DFT results

HISS run on O vacancy with added S near the interface of SiO2 on the polar faces of 4H-SiC, 0.7 Å into the amorphous SiO2 from interface 2, the C face, (000-1), of 4H-SiC against SiO2 (remark: one site in one model; the same calculation in HSE06 missed its lab check) finished: thermodynamic transition level ε(+1/0) relative to the 4H-SiC valence band maximum = 0.29 eV